## TiMo2Si3C6 (P3m1)
DFT (LDA) results
density of states within about 0.4 eV of the Fermi level: 0.326 states/eV per atom

## C16H4Br4N4 (P-1), ε_biax = +3.6% in the (100) plane, all other strains zero
r2SCAN+D3(BJ) results
calculated smallest direct gap: 1.780 eV